ilmenite-type LiNbO3 (space group R-3); Boltzmann equation in r2SCAN; relative coherence contribution to the lattice thermal conductivity at 300 K (BTE, r2SCAN) 19.15 %; r2SCAN Boltzmann-transport lattice thermal conductivity anisotropy (highest/lowest direction) at 300 K 1.36; lowest directional κ<sub>L</sub> at 300 K (r2SCAN) 2.40 W m⁻¹ K⁻¹; average frequency-normalised phonon linewidth at 300 K (Boltzmann transport, r2SCAN) 7.40 %; average κ<sub>L</sub> at 300 K (BTE, r2SCAN) 2.92 W m⁻¹ K⁻¹ [experimental value: LiNbO3 (R3c): thermal conductivity 4.2 W/(m K) (300 K, may be up to 25% too high)]